crystal  method  ETS − EIS, with the adsorbed reactant as initial state [eV]
CCCHC(O)CO* → CCCHC(C)O* + O* on Rh(100)  RPBE//rev-vdW-DF2  1.17